Within AM05+U, Ba4Pt (space group P2/m) is found to have a calculated E_gap of 0.00 eV.